First-principles data

NaLi2H3 [P-3m1], (10-10) surface, 5.3 Å film by HSE06@PBE -> calculated energy gap 3.56 eV
trigonal GeSi$_{5}$ (11$\bar{2}$0) surface [P3m1], 7.8 Å slab, dangling bonds saturated with H by r²SCAN -> calculated energy gap 1.47 eV
tetragonal TaAs (tantalum monoarsenide) [I4$_{1}$md], (110) surface, slab thickness = 7.3 Å by GGA-PBEsol -> calculated energy gap 0.00 eV
trigonal HgPbTe$_{2}$ [P3m1], ultrathin sheet, 1-layer by HSE06@PBE -> calculated energy gap 1.18 eV